- Ta2AlC (space group P63/mmc), Hf on Ta's site: PBEsol on r2SCAN geometries (remark: not checked against measurements) solution energy (against bulk Hf and bulk Ta) -0.43 eV
- tungstenite (tungsten disulphide) (space group P63/mmc, no. 194), W-site Ti, total magnetic moment 0 μB for q = 0 and 1 μB for q = -1: r²SCAN (remark: such barriers missed their lab check, and real ones can be far lower) classical capture barrier from the configuration-coordinate curves (hole capture at charge -1) 0.41 eV, Marcus capture barrier (hole capture at charge -1) 0.34 eV